Computed values

Compound	Case	Functional	Remark	Adsorption energy for molecular (undissociated) adsorption, negative if favorable [eV]
bare amorphous HfO2	bis(ethylcyclopentadienyl)ruthenium adsorbed, 1.19 nm² cell	rev-vdW-DF2//r2SCAN+rVV10	this method missed its lab check on desorption; crowded by its periodic images; one patch of a glass that a learned potential made	-1.23
clean (100)-oriented TiN surface	MoO2Cl2 adsorbed on a full inhibitor layer of octylphosphonic acid (bound by OctPO3H2 → PC8H18O3* + ½ H2; 5.0 per nm²), 1.78 nm² cell	r2SCAN+rVV10	not checked against measurements	-0.58